Computed values

With SCAN+rVV10, we obtain for LaBiO2Te (I4mm) a volume of 21 Å³/atom.